Simulation summary

amorphous Si50Ti25Zr25 oxide; r2SCAN+rVV10 (remark: a learned potential made the glass); density (d) 3.312 g/cm3; Young's modulus of elasticity 82.2 GPa; average cation coordination 4.70; mean bond length ⟨d⟩ 1.836 Å; formation energy E_f -3.18 eV/atom
amorphous silicon lanthanum titanium oxide (Si0.52La0.4Ti0.08O1.8); r²SCAN (remark: a learned potential made the glass); low-frequency dielectric constant 13.5
amorphous Si37O40.9N22; r2SCAN with HSE06's shift (remark: a learned potential made the glass); calculated Tauc bandgap Eg 5.01 eV; refractive index n at λ = 633 nm 1.669
amorphous silicon lanthanum oxide (Si0.71La0.29O1.855); r2SCAN+rVV10 (remark: a learned potential made the glass); density (d) 3.615 g/cm3; Young's modulus of elasticity 65.2 GPa; average cation coordination 4.80; mean bond length ⟨d⟩ 1.974 Å; formation energy E_f -3.21 eV/atom
amorphous silicon lithium boron oxide (Si0.51Li0.33B0.16O1.425); r2SCAN with HSE06's shift (remark: a learned potential made the glass); calculated Tauc bandgap Eg 6.98 eV; refractive index n at λ = 633 nm 1.500
amorphous Si28.2Y12.1O29.8N29.8; r²SCAN (remark: a learned potential made the glass); low-frequency dielectric constant 10.7
amorphous SiC4.588N0.294 (2.451 g/cc); r2SCAN+rVV10 (remark: a learned potential made the glass); Young's modulus of elasticity 232 GPa; mean coordination number (MCN) 3.29; mean bond length ⟨d⟩ 1.619 Å; formation energy E_f 0.461 eV/atom; pressure 0.042 GPa
amorphous Zr-Cu (28 at.% Cu, balance Zr); r²SCAN (remark: a learned potential made the glass); density (d) 6.937 g/cm3; mean coordination number (MCN) 12.3; mean bond length ⟨d⟩ 3.049 Å; formation energy E_f 0.0163 eV/atom
amorphous Si oxynitride with 92% N; r2SCAN+rVV10 (remark: a learned potential made the glass); density (d) 3.052 g/cm3; Young's modulus of elasticity 254 GPa; average cation coordination 4.05; mean bond length ⟨d⟩ 1.737 Å; formation energy E_f -1.19 eV/atom
amorphous Sb24Si20S56; a learned potential; mass per unit volume 2.839 g/cm3; total atom concentration 32.39 atoms/nm³; average CN 2.68
amorphous Si23.1Mg17.1B2.6O37.2N20; r²SCAN (remark: a learned potential made the glass); low-frequency dielectric constant 7.90
amorphous Se-Te-Ge (29 at.% Te and 25 at.% Ge, balance Se); r2SCAN with HSE06's shift (remark: a learned potential made the glass); refractive index n at λ = 1550 nm 3.009
amorphous boron silicon aluminum oxide (B0.4Si0.4Al0.2O1.7); r²SCAN (remark: a learned potential made the glass); low-frequency dielectric constant 3.92
amorphous indium germanium tungsten oxide (In0.54Ge0.26W0.2O1.93); r²SCAN (remark: a learned potential made the glass); low-frequency dielectric constant 13.0
amorphous Se-Ge (28 at.% Ge, balance Se); r²SCAN (remark: a learned potential made the glass); low-frequency dielectric constant 8.10
amorphous La92Zr8 oxynitride with 10% N; r²SCAN (remark: a learned potential made the glass); low-frequency dielectric constant 29.4